Simulation summary

Au4Zn (space group R-3m, no. 166), (0001)-plane biaxial strain: +1.2% by DFT (PBE) (remark: doubtful) → density of states within about 0.2 eV of the Fermi level 0.316 states/eV per atom, energy relative to the unstrained cell 2.478 meV/atom
LiAlSi (space group P4/nmm, no. 129) by DFT (PBEsol) → density of states within about 0.2 eV of the Fermi level 0.179 states/eV per atom, shear modulus (Hill average) 22.37 GPa, Young's modulus (Hill average) 57.79 GPa, elastic constant C11 83.21 GPa, elastic constant C12 44.64 GPa, elastic constant C13 20.30 GPa
TaWAs2Cl2 (space group P-6m2, no. 187) by PBE+D3(BJ) → density of states within about 0.2 eV of the Fermi level 0.543 states/eV per atom
Co2PF (space group R-3m, no. 166), at 6 GPa by MS2 → density of states within about 0.2 eV of the Fermi level 0.632 states/eV per atom, mean Fermi velocity 2.900 10⁵ m/s
AgIn (space group P-3m1, no. 164), (0001)-plane biaxial strain: +1% by DFT (PBEsol) (remark: doubtful: the k-mesh, or the interpolation on it, may be too coarse) → density of states within about 0.2 eV of the Fermi level 0.361 states/eV per atom, mean Fermi velocity 9.471 10⁵ m/s
WTaSSe3 (space group P3m1, no. 156) by DFT (r2SCAN) → density of states within about 0.2 eV of the Fermi level 0.443 states/eV per atom
HfPdGe (space group P4/nmm) by DFT (PBEsol) → density of states within about 0.2 eV of the Fermi level 0.691 states/eV per atom
tetragonal SrRuO3 (space group I4/mcm, no. 140) by AM05 → density of states within about 0.2 eV of the Fermi level 0.594 states/eV per atom, spin polarisation near the Fermi level -16.32 %, largest spin moment on one atom 1.046 μB [observed: SrRuO3 (perovskite, Pnma): ordered moment = 1.4 μB (for Ru, neutron diffraction)]